| Crystal | Space group | Case | Functional | Lattice parameter along the a axis [angstrom] | c-axis length [angstrom] | Mean dopant–neighbour distance over the 6 closest atoms [angstrom] | Change in cell volume per atom [%] |
|---|---|---|---|---|---|---|---|
| 1T-ZrTe$_{2}$ | P$\bar{3}$m1, No. 164 | platinum incorporated on the zirconium sublattice ($\mathrm{Pt_{Zr}}$), substitution level 1/9 | rVV10 | 4.000 | 6.749 | 2.814 | -0.586 |